K2ReBrCl6 (P1) by HSE06 -> calculated band gap E_g 0.92 eV
Hf2NbFe5B2 (P4/mbm) by r2SCAN -> calculated band gap E_g 0.00 eV
La2MgMoO6 (P-1) by HSE06 -> calculated band gap E_g 1.79 eV
Sr2Pd2Bi (Immm) by r2SCAN+rVV10 -> calculated band gap E_g 0.00 eV